1. K2Ge2O5 in R3, ion: K, by: vacancy: the learned potential PET-MAD (on structures that it relaxed and DFT didn't) K vacancy migration barrier from a machine-learned potential 0.18 eV, 3D percolation barrier for potassium vacancy hopping, computed with a machine-learning force field (MLFF) 0.34 eV
2. KAlO₂ in I4̄2d, no. 122, ion: K, by: vacancy: the learned potential PET-MAD (on structures that it relaxed and DFT didn't) K vacancy migration barrier from a machine-learned potential 0.11 eV, 3D percolation barrier for potassium vacancy hopping, computed with a machine-learning force field (MLFF) 0.11 eV